DFT results

HSE06 run on SrNiF6 (R-3, No. 148) finished: unit cell dimension a = 5.259 Å, lattice parameter c = 14.39 Å, mass density = 3.761 g cm⁻³, average nearest-neighbor distance = 1.857 Å